DFT results

Q: What does ωB97M-V//r2SCAN+rVV10 give for the ligand transfer O* + BF3 → O-BF2* + F*, which hands F to a top Si atom (originally bonded to 4 O) on a-SiO2 with 1.4 free OH/nm² (simulation cell with a 1.45 nm² cross-section parallel to the surface) (remark: not checked against measurements; one patch of a glass that a learned potential made; the site is in a strained three-membered ring; the surface is metastable, as it has a lower form)?
A: The E_a from the adsorbed state is 0.32 eV, the energy of the TS referenced to the separated reactants is -0.20 eV, the transition-state energy relative to the final state, E_TS − E_FS is 1.71 eV and the overall energy barrier (largest energy rise from any state to any later state) is 0.32 eV.

Task: estimate the RPBE//r2SCAN+rVV10 result for the reaction SiHCl* → Si* + HCl(g) (elimination from an adsorbed fragment; the group's Cl leaves with one of its own H atoms) bridging the two atoms of one dimer (Si and Si) on otherwise bare Si(001)-(2×1) (cell cross-section 2.36 nm² parallel to the surface) (remark: not checked against measurements; a structure isn't fully relaxed; the path was followed in a higher electronic state; the products lie above the transition state; the saddle covers only part of the step).
Answer: activation barrier, largest rise from a minimum to a saddle 0.84 eV